{"formula": "barium indium oxide Ba4InO", "sg": "I41/a", "xc": "r²SCAN", "unit-cell edge length a [Å]": 7.603, "unit-cell edge length c [Å]": 18.47, "volumetric mass density [g/cm³]": 4.232, "mean NN distance [Å]": 2.716, "shortest interatomic contact [Å]": 2.537}